Within G0W0@ωB97X-D3(BJ)//ωB97X-D3(BJ), gaseous Ga(CH2Ph)Cl2 (name: (benzyl)dichlorogallium) (remark: not checked against measurements) is found to have an ionisation energy of occupied level 8, counted from the highest, degenerate levels grouped of 12.8 eV, an ionisation energy of occupied level 9, counted from the highest, degenerate levels grouped of 13.3 eV, an ionisation energy of occupied level 10, counted from the highest, degenerate levels grouped of 14.1 eV, an ionisation energy of occupied level 11, counted from the highest, degenerate levels grouped of 14.4 eV, an ionisation energy of occupied level 12, counted from the highest, degenerate levels grouped of 14.7 eV and an ionisation energy of occupied level 13, counted from the highest, degenerate levels grouped of 15.6 eV.

A Ga atom (bonded to 4 O; to 5 O without the defect; 2.03 Å from the defect) at an O vacancy (charge +2; the missing O was bonded to 1 In and 2 Ga; nearest metals Ga at 2.0 Å, Ga at 2.1 Å, In at 2.2 Å, Ga at 3.3 Å and Ga at 3.5 Å) in amorphous indium gallium oxide with an atomic In:Ga ratio of 1:2 was studied in LAK on r²SCAN geometries (remark: such values missed their lab check; a learned potential made the glass), where its C_Q(⁷¹Ga) equals -11.2 MHz.

The reaction O-H* + SiMe4 → O-SiMe3* + CH4 (first ligand exchange) on hydroxylated α-Al<sub>2</sub>O<sub>3</sub>(0001) with 15.3 bridging OH per nm² (1.37 nm² cell) was studied in RPBE//r²SCAN+rVV10 (remark: r2SCAN+rVV10 missed its lab check on barriers), where its ΔE‡, largest minimum-to-saddle rise equals 3.14 eV, its transition-state energy relative to the separated reactants equals 3.36 eV, its barrier of the reverse reaction (largest minimum-to-saddle energy rise) equals 2.00 eV and its maximum rise in energy from any state to a later one on the full reaction and desorption profile equals 3.36 eV.

the silicon nitride wet-etch step in which water, aided by NH<sub>3</sub>, cleaves the Si-N bond of the model cluster Si(NH<sub>2</sub>)<sub>2</sub>(OH)-NH<sub>2</sub> in aqueous solution (3 further explicit waters, etchant at 1 mol/L, an alternative to the lowest path found, associative path) was studied in LC-ωPBE-D3(BJ)/SMD//B3LYP-D4 (remark: this method missed its lab check; ωB97M-V's Si-N barriers are far below those from measured etch rates), where its effective activation Gibbs energy at 25 °C (maximum rise above the lowest preceding minimum, reactants included) equals 60.7 kJ/mol.

Within G0W0@ωB97X-D3(BJ)//ωB97X-D3(BJ), gaseous GeF4(NCMe) (name: (acetonitrile)tetrafluorogermanium) (remark: not checked against measurements) is found to have an ionisation energy of occupied level 11, counted from the highest, degenerate levels grouped of 20.1 eV, an ionisation energy of occupied level 12, counted from the highest, degenerate levels grouped of 26.3 eV, an ionisation energy of occupied level 13, counted from the highest, degenerate levels grouped of 30.2 eV, an ionisation energy of occupied level 14, counted from the highest, degenerate levels grouped of 36.3 eV and an ionisation energy of occupied level 15, counted from the highest, degenerate levels grouped of 37.2 eV.

The complex formed by a Hf atom occupying a Si lattice site and a N vacancy in beta-silicon nitride (on the N site with 3 Si neighbours at a mean 1.73 Å, net spin 1 μB at charge +2 and 0 μB at charge +1) was studied in DD-r²SCAN (remark: one charge is never the lowest (negative U); one vibration describes it poorly; from an extrapolated curve; such barriers missed their lab check, and real ones can be far lower), where its ΔE<sub>b</sub> for h⁺ capture (Marcus), initial charge state +1 equals 0.10 eV.

Within ωB97M-V/SMD//B3LYP-D4, the reaction of HF with Ga(OH)<sub>2</sub>(H<sub>2</sub>O)–AsH<sub>2</sub> (model compound for GaAs) that cleaves the Ga–As linkage in aqueous solution (no further explicit waters, etchant at 1 mol/L, a path on which the metal first binds the new group) (remark: this method missed its lab check; includes the metal's uptake of water; the metal may hold too few waters) is found to have a free energy of the pre-reaction complex with respect to the isolated reactants at 25 °C of -9.3 kJ/mol, a Gibbs free energy ΔG of transition state 1 (where Ga–F forms, Ga–O breaks and H is transferred) relative to the reactants at infinite separation at 25 °C of 22.1 kJ/mol, a ΔG for forming the first intermediate, with the bond unbroken and a new non-water ligand on the metal, from the separate reactants at 25 °C of -37.8 kJ/mol, a Gibbs energy ΔG at 25 °C of transition state 2 (2 hydrogen transfers) referenced to infinitely separated reactants of 50.5 kJ/mol, a Gibbs free energy change at 25 °C from the separated reactants to the second intermediate, with the bond intact and a new non-water ligand on the metal center of -14.3 kJ/mol and a ΔG<sub>PC</sub> relative to isolated reactants (T = 25 °C) of -19.3 kJ/mol.

Al(CH<sub>3</sub>)<sub>3</sub>(ads) → Al(CH<sub>3</sub>)<sub>2</sub>(ads) + CH<sub>3</sub>(ads) on Rh(111) at an acac precoverage of 1.3 nm⁻² (1.57 nm² cell, acac: acetylacetonate) was studied in RPBE//rev-vdW-DF2 (remark: the clean surface's cell may differ in width; the top lies below the separated reactants or products), where its coverage-induced shift of the transition-state energy from its clean-surface value, both relative to the gas phase equals 0.12 eV.

An Au atom occupying a Zr lattice site in m-zirconium dioxide (net spin 1 μB at charge 0 and 0 μB at charge -1) was studied in DD-r²SCAN (remark: one charge is never the lowest (negative U); such values missed their lab check), where its free-to-bound emission linewidth at 0 K (electron capture in charge state 0) equals 0.61 eV.

the OH⁻/N(CH<sub>3</sub>)<sub>4</sub>⁺ etching of the Ge-H bond of the GeH(SiH<sub>3</sub>)<sub>2</sub>-H cluster (model for SiGe) in water (3 further explicit waters, etchant at 1 mol/L, its parts already together, direct path with no adduct) was studied in ωB97M-V/SMD//B3LYP-D4 (remark: this method missed its lab check; rough, as its top isn't a saddle; ωB97M-V's barriers for Ge and SiGe are far above those from measured etch rates), where its effective activation Gibbs energy at 25 °C (maximum rise above the lowest preceding minimum, reactants included) equals 124.4 kJ/mol and its log10 of the Eyring rate constant per bond (s⁻¹) at 25 °C and 1 M preassociated etchant equals -9.0.

The removal of one surface atom as InCl2(g) on Cl-covered In<sub>0.5</sub>Ga<sub>0.5</sub>As(110) at a coverage of 11.0 Cl atoms/nm², starting from the clean surface (1.46 nm² cell) was studied in RPBE//r²SCAN+rVV10 (remark: not checked against measurements; a rebuilt layer, which a real surface needn't reach; an upper bound; the alloy is an ordered stand-in), where its ΔE<sub>removal</sub> at the most favorable site found, with any ligands drawn from the surface equals 2.38 eV.

Within r2SCAN meta-GGA, the 24 Zn atoms in amorphous gallium zinc oxide with an atomic Ga:Zn ratio of 2:1 (defect-free, quenched sample 5) (remark: not checked against measurements; a learned potential made the glass) is found to have a mean initial-state ΔE<sub>B</sub>(Zn 1s) for the 20 sites with Zn–O coordination number 4 (zero at the mean of all Zn sites) of 0.04 eV and a mean initial-state ΔE<sub>B</sub>(Zn 1s) for the 3 sites with Zn–O coordination number 5 (zero at the mean of all Zn sites) of -0.10 eV.

An O atom (neighbours Zn at 1.92 Å (which has 4 O), Zn at 1.93 Å (4 O), Zn at 2.02 Å (3 O), Zn at 2.06 Å (5 O); 3.53 Å from the defect) at an O vacancy (charge 0; the missing O was bonded to 1 Ga and 3 Zn; nearest metals Zn at 1.7 Å, Zn at 1.8 Å, Zn at 1.9 Å, Ga at 3.0 Å and Zn at 3.2 Å) in amorphous gallium zinc oxide with an atomic Ga:Zn ratio of 1:2 was studied in r²SCAN with a full core hole (remark: such values missed their lab check; a learned potential made the glass; includes a lasting rearrangement of the glass), where its O K-edge absorption onset shift relative to the same atom without the defect equals -0.19 eV and its O K-edge absorption centroid shift relative to the same atom without the defect equals 0.11 eV.

A Ni atom occupying a La lattice site in hexagonal lanthana (charge 0, spin 3/2, about C3v symmetry, nucleus: La with 7 O at 2.34 to 2.74 Å, 3.34 Å from the atom with the most spin, mean of 3 alike) was studied in PBEsol on HSE06 geometries (remark: hardly checked against measurements for such a metal; the isotropic part lacks core polarization), where its A<sub>iso</sub>(¹³⁹La) equals -1.70 MHz and its anisotropic HF constant b of ¹³⁹La (defined by A∥ = a + 2b) equals 0.46 MHz.

Sb substituting for Nb in amorphous Ni<sub>60</sub>Nb<sub>40</sub> (mean over sites) was studied in PBEsol on r²SCAN geometries (remark: not checked against measurements; a learned potential made the glass; only 1 site gave a value; sites were chosen for an easy hop of the host's atom), where its E<sub>b</sub>(solute–V_Nb), neighbouring pair, positive for attraction equals 0.01 eV and its migration energy for exchange with a neighbouring Nb vacancy equals 0.44 eV.

a free-standing (001) film of 6 cation layers cut from antipolar orthorhombic (Pbca) ZrO2 (indexed on a 10.1 × 5.3 × 5.1 Å cell, bare, doped with 2 Gd for Zr and 1 O vacancy per 53 Å² cell, dopants in the second cation layer) was studied in r²SCAN+rVV10 (remark: not checked against measurements; the k-mesh can miss a band edge; 4f levels left out), where its ionization energy of the surface near the dopants equals 7.81 eV, its ionisation energy of the far face equals 6.70 eV, its dopant-side electron affinity equals 4.22 eV, its electron affinity (EA) at the face farther from the dopants equals 3.12 eV and its calculated E<sub>g</sub> (counting any surface states) equals 3.59 eV.

The reaction NH3 → NH2* + H* (dissociative adsorption) on bare Cu(111) (0.88 nm² cell) was studied in r²SCAN+rVV10 (remark: not checked against measurements), where its energy of adsorption before reaction, with negative values for bound states equals -0.80 eV, its E<sub>rxn</sub> (product vs. separated reactants) equals -0.25 eV and its E(product, best site found) − E(separated reactants) equals -0.42 eV.

Within r2SCAN meta-GGA, a vacant oxygen site near the boundary between amorphous SiO<sub>2</sub> and the (-201) face of β-phase Ga<sub>2</sub>O<sub>3</sub> (2.9 Å into the β-Ga2O3 from interface 1, total charge +1, reaction: H in the O vacancy → the vacancy + H on a nearby anion) (remark: one path at one site in one model; only H's modes are counted; not checked against measurements) is found to have a ΔE<sub>ZPE</sub>‡ (forward, H) of -0.044 eV, a forward-barrier shift from zero-point motion with deuterium of -0.031 eV, a ΔZPE‡_rev (H) of -0.171 eV, a change in reverse barrier height due to zero-point energy, D case of -0.121 eV, a ΔZPE of reaction for H of 0.127 eV and a ZPE correction to the reaction energy (D) of 0.090 eV.

Within rev-vdW-DF2, Ru(acac)3 adsorbed on Ru(10-15) precovered with 5.9 CO per nm² (1.69 nm² cell, acac: acetylacetonate) is found to have a shortest ruthenium-ruthenium bond from adsorbate to surface of 2.56 Å, a nearest-neighbour O_ads–Ru_surf distance of 2.04 Å, a nearest-neighbour C_ads–Ru_surf distance of 2.16 Å, a nearest-neighbour H_ads–Ru_surf distance of 1.84 Å, a longest C-C bond length in the adsorbate of 1.51 Å and a r<sub>max</sub>(Ru–O), adsorbate-internal bonds of 2.16 Å.

The complex formed by the vacancy and a F interstitial in diamond-cubic germanium (in its lowest form at each charge) was studied in DD-r²SCAN, where its trace of the relaxation volume tensor for q = +1, E<sub>F</sub> at the VBM equals -1.7 Å^3, its charge-state +1 relaxation volume, Fermi level pinned to the conduction band edge equals 6.0 Å^3, its biaxial strain coefficient of the defect formation energy ((001) plane, tensile positive), lowest value over all orientations, charge state +1, Fermi energy at the valence-band edge equals -29 meV/%, its biaxial strain coefficient of the defect formation energy ((001) plane, tensile positive), highest value over all orientations, charge state +1, Fermi energy at the valence-band edge equals 89 meV/%, its strain derivative of the defect formation energy for uniaxial stress along [110] (tensile strain positive), charge state +1, E<sub>F</sub> at the VBM, minimum over defect orientations equals -46 meV/% and its strain coefficient of the formation energy (tension positive) for uniaxial loading along [110] with free lateral relaxation, most positive over orientations, charge +1, Fermi level at E<sub>V</sub> equals 89 meV/%.

Within r2SCAN meta-GGA, P21/c HfO<sub>2</sub> with Se substituting for 3.12% of the anions (stress-free, Hf32O62Se2 cell) (remark: not checked against measurements) is found to have a smallest pseudocubic lattice constant of 5.146 Å, an intermediate pseudocubic lattice constant of 5.255 Å and a longest pseudocubic lattice parameter of 5.259 Å.

Within r2SCAN meta-GGA, Mg on Hf's site next to S on O's site in monoclinic HfO2 (P21/c) (charge +2, on the O site with 3 Hf at 2.04 to 2.14 Å, atom: Mg with 5 O at 1.94 to 2.17 Å, 1 S at 2.34 Å and 2 Hf at 2.75 to 2.84 Å, part of the defect) is found to have a ground-state partial charge on magnesium from Bader analysis of 1.64 e.

Within HSE06-D3(BJ)//r²SCAN+rVV10, the reaction Co(NMe2)* + Cl* → CoCl(NMe2)(g) at the added Co atom (originally bonded to 4 Cl) on (10-14) surface of CoCl<sub>2</sub> with one extra CoCl<sub>2</sub> unit (1.49 nm² cell) (remark: not checked against measurements) is found to have a ΔE<sub>des</sub> of the etch product of 1.94 eV.

Within HSE06 hybrid DFT, Hf on Si's site next to interstitial Cu in alpha-quartz SiO2 (P3221) (charge 0, spin 1/2, about C1 symmetry, nucleus: O with 2 Si at 1.63 to 1.64 Å and 1 Cu at 2.14 Å, 2.14 Å from the atom with the most spin) (remark: this charge is never the stable one) is found to have a principal component of A(¹⁷O) with the smallest absolute value of -25.2 MHz, a ¹⁷O A-tensor eigenvalue of intermediate magnitude of -25.3 MHz, a principal component of A(¹⁷O) with the largest absolute value of -31.9 MHz and a core-polarization contribution to the ¹⁷O isotropic hyperfine coupling constant of 1.13 MHz.